{"formula": "Ru3ZnSiGe", "sg": "I4/mmm, #139", "xc": "OFR2", "remark": "doubtful: it includes the strain energy of another functional's geometry", "mixing energy relative to Ru3ZnSi2 and Ru3ZnGe2 in the P4/mmm structure [meV per atom]": 13.38}